crystal  space group  case  method  remark  result  experiment
Ti2AlC MAX phase  -  +2% [0001] uniaxial strain  PBEsol  -  volume 13.8 Å3/atom  -
FeCo2Ni  P2/m  -  LDA  without LO-TO splitting  top zone-centre optical mode 315 cm⁻¹  -
Ga2AlBP3Sb  P3m1  -  r²SCAN  -  volume 20.0 Å3/atom  -
Sr2ZrO2S2  I4/mmm  -  HSE06  -  volume 19.3 Å3/atom  -
copper telluride Cu2Te  P4/nmm  -  HSE06+D3(BJ)  -  calculated E_gap 0.00 eV  Cu2Te (phase not stated): optical gap 1.08 eV
intermetallic Sc2CrNi9  P4/mmm  +1.5% [001] uniaxial strain  PBEsol+SOC  -  density of states within about 0.4 eV of the Fermi energy 0.858 states/eV per atom; largest single-site spin moment (m_max) 1.164 μ_B; largest orbital moment magnitude on any atom 0.011 μ_B  -
Ti6CrSb2  Amm2  -  PBEsol+DMFT  -  largest paramagnetic-state d-shell local moment at long times 0.230 μ_B; maximum instantaneous local moment of a d shell 1.974 μ_B; mass enhancement m*/m 1.239  -
intermetallic Ta5Fe  P4/mmm  -  EAM (force field)  -  isotropic shear modulus μ (Hill approximation) 59.67 GPa; VRH Young's modulus 160.6 GPa; stiffness matrix element C11 207.6 GPa; stiffness matrix element C12 152.8 GPa; stiffness matrix element C13 145.1 GPa; stiffness matrix element C33 263.1 GPa  -
SnO  I4/m  -2.4% biaxial strain in the (100) plane  r2SCAN+rVV10  -  mh* (harmonic average over directions) 0.801 m₀; E(ε) − E(0) 4.426 meV/atom; mean in-plane stress σ∥ (positive = tensile) -1.302 GPa  -
Ga2SbBi  P-4m2  -  PBEsol  -  bulk elastic modulus 46 GPa  -
BaSrZrTiO6  F-43m  -  r²SCAN  doubtful  mh* (harmonic average over directions) 1.235 m₀  -
In5GaAs2Sb4  Cm  -  PBEsol  -  volume 31.4 Å3/atom  -
SiH8  I-4m2  at 2 GPa  r2SCAN+D3(BJ)  -  volume 8.6 Å3/atom  -
intermetallic Nb2V3Fe  R-3m  -  SCAN+rVV10  -  density of states within about 0.2 eV of the Fermi energy 0.841 states/eV per atom  -
tantalum hafnium nitride TaHf7N4  P3m1  +1.6% biaxial strain in (0001), no Poisson relaxation  PBEsol  -  density of states within about 0.4 eV of the Fermi energy 0.595 states/eV per atom; E(ε) − E(0) 10.72 meV/atom; mean in-plane stress σ∥ (positive = tensile) 7.014 GPa  -
nickel gallium selenide NiGaSe2  P-4m2  P = 1.5 GPa  r²SCAN  -  volume 20.4 Å3/atom  -